Simulation summary

tetragonal BiNa (P4/mmm, tetragonal) was studied in r2SCAN, where its shear modulus μ equals 15 GPa and its Young's modulus equals 39 GPa. orthorhombic CaBa2P2 (Ibam, orthorhombic) was studied in r²SCAN+rVV10, where its bulk modulus equals 38 GPa.